Calculated properties

Task: estimate the r²SCAN+rVV10 result for Sr4O3 in R-3m.
Answer: ΔEf -2.54 eV atom⁻¹

Q: What does r²SCAN+U give for Sr2AgCu2V3O12 in Fddd?
A: The ΔEf is -2.18 eV atom⁻¹.

Q: What does r²SCAN give for Ru2Ge in Pnma?
A: The ΔEf is -0.08 eV atom⁻¹.

Task: estimate the r²SCAN result for MoRu6Al5 in Immm.
Answer: ΔEf -0.67 eV atom⁻¹

Task: estimate the r²SCAN result for ScPt3B in Pma2.
Answer: ΔEf -0.90 eV atom⁻¹

Q: What does HSE06+D3 give for Na2MgSi in F-43m?
A: The ΔEf is -0.07 eV atom⁻¹.

Q: What does GGA-PBEsol give for CsYZnS3 in Cmcm?
A: The ΔEf is -1.57 eV atom⁻¹.

Q: What does r²SCAN give for ZnP2N4 in R-3?
A: The ΔEf is -0.57 eV atom⁻¹.

Task: estimate the HSE result for BeSiO3 in R-3c.
Answer: ΔEf -2.63 eV atom⁻¹

Task: estimate the r²SCAN result for VO2F in P63/m.
Answer: ΔEf -2.63 eV atom⁻¹

Q: What does r²SCAN give for HoRh3B2 in P6/mmm?
A: The ΔEf is -0.79 eV atom⁻¹.

Task: estimate the r²SCAN result for ScGaO3 in Pna21.
Answer: ΔEf -2.94 eV atom⁻¹

Q: What does r²SCAN give for W3Si2 in I4/mmm?
A: The ΔEf is -0.15 eV atom⁻¹.

Task: estimate the r²SCAN result for Li2CaO in P4/nmm.
Answer: ΔEf -1.58 eV atom⁻¹

Task: estimate the HSE result for MnPt3O8 in P2/m.
Answer: ΔEf -0.74 eV atom⁻¹

Q: What does HSE06+D3 give for Sb2S3 in Pnma?
A: The ΔEf is -0.30 eV atom⁻¹.
Measurements on it find a formation enthalpy of -36 kcal/mol (298 K).

Task: estimate the r²SCAN+rVV10 result for Au3Sn2Si3P6 in I-43m.
Answer: ΔEf -0.17 eV atom⁻¹

Q: What does r²SCAN give for Li2In3Ge3 in P3m1?
A: The ΔEf is -0.21 eV atom⁻¹.

Task: estimate the r²SCAN result for Ti4Ag3 in I4/mmm.
Answer: ΔEf -0.05 eV atom⁻¹

Task: estimate the r²SCAN result for SrCa3Al2Si6 in P-3m1.
Answer: ΔEf -0.39 eV atom⁻¹

Q: What does r²SCANh give for Pd3SnO8 in P2_1/c?
A: The ΔEf is -0.73 eV atom⁻¹.

Q: What does r²SCAN+rVV10 give for CsCdAs in P6_3/mmc?
A: The ΔEf is -0.53 eV atom⁻¹.

Task: estimate the r²SCAN+rVV10 result for K2MgSiO4 in Pca2_1.
Answer: ΔEf -2.71 eV atom⁻¹

Q: What does r²SCAN give for gamma-Cu3Sn in Fm-3m?
A: The ΔEf is 0.09 eV atom⁻¹.
Experiment gives Cu3Sn (phase not stated) a formation enthalpy of -8 kcal/mol (298 K).